Simulation summary

With r²SCAN, we obtain for m-ZrO2 (space group P21/c) with substitutional La at 3.12% of cation sites and Cl at 1.56% of anion sites (no applied stress, one SQS realization with cell contents Zr31LaO63Cl) (remark: not checked against measurements) a shortest edge of the pseudocubic cell of 5.180 Å, a middle edge of the pseudocubic cell of 5.278 Å and a longest edge of the pseudocubic cell of 5.319 Å.
With optB88-vdW//rev-vdW-DF2, we obtain for the bond-breaking step that turns adsorbed SiF2CH3 into adsorbed SiFCH3 plus fluorine adatom on Co/Si-terminated CoSi(100) (remark: the same calculation in rev-vdW-DF2 missed its lab check; no saddle was found on the path; the top lies below the separated reactants or products) an energy of the proposed path's top above the adsorbed reactant of 0.38 eV.
Calculations on the surface reaction CNH2_ads → CNH_ads + H_ads on C54-type TiSi2(131) terminated by both Si and Ti atoms (axis convention a < b < c) with harmonic transition-state theory on rev-vdW-DF2 (remark: this method missed its lab check on barriers) yield a log10 of the forward rate constant in s⁻¹ (200 °C) of 1.7, a log10 of the forward rate constant in s⁻¹ (300 °C) of 3.7, a log10 of the forward rate constant in s⁻¹ (400 °C) of 5.2 and a log10 of the backward rate constant in s⁻¹ (300 °C, per site at unit coverages) of 3.9.
Calculations on O atoms randomly occupying interstitial sites in titanium monosilicide (TiSi) in Pnma (concentration of 3.1 per 100 host sites) with GGA-PBEsol yield a density of 4.31 g/cm³ and a volume change from the perfect crystal with as many sites (uncertain by 0.5 points or more) of 2.1 %.